- tetragonal Na3SbS4 (space group P-421c): HSE06 calculated band gap 3.1 eV
- Cu3 Pd4 Zn1 (space group Im-3m, cubic): r2SCAN 300 K resistivity of 8-nm-wide square nanowires calculated with the r²SCAN functional 27.5 μΩ-cm
- ordered Ga0.5Al0.5 (space group Cmc21, orthorhombic): r2SCAN atomic volume 19 Å^3/atom
- Y2ZnSe4 (space group Fd-3m): r2SCAN, of the electrons alone, at long wavelengths birefringence 0.000, refr. index 2.608
- Mn3 S2 Se1 (space group I4/mmm, tetragonal): HSE06+D3 net spin moment 0.0 μB/atom
- Ho1 Pb1 Pd2 (space group Fm-3m, cubic): a learned potential, quasi-harmonic to first order, on a structure that the potential relaxed and DFT didn't thermal expansion coefficient along the c axis at 300 K from a machine-learned potential 17.6 ppm/°C
- IrO3 (iridium trioxide) (space group Cmcm, orthorhombic): r2SCAN, from the optical spectrum free-carrier plasma frequency ωp 3.63 eV
- Zr5Ir3N (space group P63/mcm), interstitial H: r2SCAN interstitial hydrogen binding energy 0.16 eV, relaxation volume of one H interstitial 3.1 Å^3, net cell magnetic moment change ΔM for one added H atom 0.00 μB
- ordered BiIn0.5Al0.5Se3 (space group R3m, rhombohedral): optB86b-vdW ΔE vs. competing phases 59 meV/atom, total DOS at the Fermi energy 0.09 per eV per atom
- BaHgTiSe4 (space group I-4): r2SCAN net spin moment 0.0 μB/atom
- tetragonal LaOCl (space group P4/nmm): r2SCAN, of the electrons alone, at long wavelengths birefringence 0.056, refr. index 2.015
- C3 In2 N6 (space group C2/m, monoclinic): r2SCAN total (electronic + ionic) dielectric constant 9